Simulation summary

Compound & System & Theory & Remark & Result \\
\hline
SiH$_{2}$CH$_{3}$ on Ti-covered, Si-terminated TiSi$_{2}$(111) (C54 phase, Ti coverage 17.6 nm⁻²) & surface cell area 1.36 nm² & rev-vdW-DF2 & the program warned about an electronic state; an adsorbed state may be short-lived & shortest Si–Ti bond length between adsorbate and surface 2.49 Å; shortest H–Ti bond length between adsorbate and surface 1.97 Å; maximum C–H bond distance in the adsorbate 1.12 Å; intramolecular C–Si bond length of the adsorbed species 1.93 Å; maximum Si–H bond distance in the adsorbate 1.65 Å \\
SiH on Si/Ti-terminated Ti$_{5}$Si$_{3}$(0001) & - & rev-vdW-DF2 & the program warned about an electronic state & shortest Si–Ti bond length between adsorbate and surface 2.42 Å; minimum Si(ads)-Si(surf) bond distance 2.70 Å; shortest H–Ti bond length between adsorbate and surface 2.01 Å; intramolecular Si–H bond length of the adsorbed species 1.56 Å \\